First-principles data

## Ca2RuIrGe2 [Ibam]
r2SCAN meta-GGA results
mean Bader basin volume V_Bader of Ca: 14.8 Å3
mean Bader basin volume V_Bader of Ru: 19.3 Å3
mean Bader basin volume V_Bader of Ir: 22.0 Å3
mean Bader basin volume V_Bader of Ge: 25.8 Å3

## ScCoGe [P-62m]
r2SCAN meta-GGA results
mean Bader basin volume V_Bader of Sc: 10.7 Å3
mean Bader basin volume V_Bader of Co: 15.2 Å3
mean Bader basin volume V_Bader of Ge: 20.9 Å3

## orthorhombic Ba3BrGaS4 [Pnma]
r2SCAN+rVV10 results
mean Bader basin volume V_Bader of Ba: 26.6 Å3
mean Bader basin volume V_Bader of Ga: 11.5 Å3
mean Bader basin volume V_Bader of S: 31.4 Å3
mean Bader basin volume V_Bader of Br: 35.4 Å3

## YPd6Zn5 [Cmmm]
r2SCAN meta-GGA results
mean Bader basin volume V_Bader of Y: 13.2 Å3
mean Bader basin volume V_Bader of Pd: 17.9 Å3
mean Bader basin volume V_Bader of Zn: 12.1 Å3

## ScB12C2 [Imma]
r2SCAN meta-GGA results
mean Bader basin volume V_Bader of Sc: 9.9 Å3
mean Bader basin volume V_Bader of B: 6.3 Å3
mean Bader basin volume V_Bader of C: 11.7 Å3

## orthorhombic Au6Pd5Zn [Cmmm]
r2SCAN meta-GGA results
mean Bader basin volume V_Bader of Pd: 15.3 Å3
mean Bader basin volume V_Bader of Au: 17.5 Å3
mean Bader basin volume V_Bader of Zn: 11.2 Å3

## rhombohedral Bi2CaLi4 [R-3m]
r2SCAN meta-GGA results
mean Bader basin volume V_Bader of Li: 4.2 Å3
mean Bader basin volume V_Bader of Ca: 16.1 Å3
mean Bader basin volume V_Bader of Bi: 64.7 Å3

## monoclinic CrNi3P4 [Pm]
r2SCAN meta-GGA results
mean Bader basin volume V_Bader of Cr: 9.1 Å3
mean Bader basin volume V_Bader of Ni: 9.9 Å3
mean Bader basin volume V_Bader of P: 14.7 Å3

## rhombohedral F6GeK2Zn [R-3]
r2SCAN meta-GGA results
mean Bader basin volume V_Bader of K: 19.0 Å3
mean Bader basin volume V_Bader of Zn: 8.4 Å3
mean Bader basin volume V_Bader of Ge: 13.3 Å3
mean Bader basin volume V_Bader of F: 14.8 Å3

## cubic Co4Ga4Y3 [I-43m]
r2SCAN meta-GGA results
mean Bader basin volume V_Bader of Y: 16.7 Å3
mean Bader basin volume V_Bader of Co: 15.0 Å3
mean Bader basin volume V_Bader of Ga: 20.6 Å3

## tetragonal Mn4P4V5 [I4/m]
r2SCAN meta-GGA results
mean Bader basin volume V_Bader of V: 10.3 Å3
mean Bader basin volume V_Bader of Mn: 10.4 Å3
mean Bader basin volume V_Bader of P: 16.2 Å3

## CaF2-type NiSi2
r2SCAN meta-GGA results
mean Bader basin volume V_Bader of Ni: 13.2 Å3
mean Bader basin volume V_Bader of Si: 12.9 Å3

## hexagonal CuHf6Sn2 [P-62m]
r2SCAN meta-GGA results
mean Bader basin volume V_Bader of Hf: 18.3 Å3
mean Bader basin volume V_Bader of Cu: 20.7 Å3
mean Bader basin volume V_Bader of Sn: 28.9 Å3

## cubic ClCu6O8Sc [Fm-3m]
r2SCAN meta-GGA results
mean Bader basin volume V_Bader of Cu: 10.2 Å3
mean Bader basin volume V_Bader of Sc: 8.1 Å3
mean Bader basin volume V_Bader of Cl: 27.7 Å3
mean Bader basin volume V_Bader of O: 11.0 Å3

## cubic AlIrRhZr [F-43m]
r2SCAN meta-GGA results
mean Bader basin volume V_Bader of Zr: 11.7 Å3
mean Bader basin volume V_Bader of Rh: 19.7 Å3
mean Bader basin volume V_Bader of Ir: 24.6 Å3
mean Bader basin volume V_Bader of Al: 6.9 Å3

## hexagonal Cs3F9Rh2 [P63/mmc]
r2SCAN meta-GGA results
mean Bader basin volume V_Bader of Cs: 35.1 Å3
mean Bader basin volume V_Bader of Rh: 11.9 Å3
mean Bader basin volume V_Bader of F: 15.6 Å3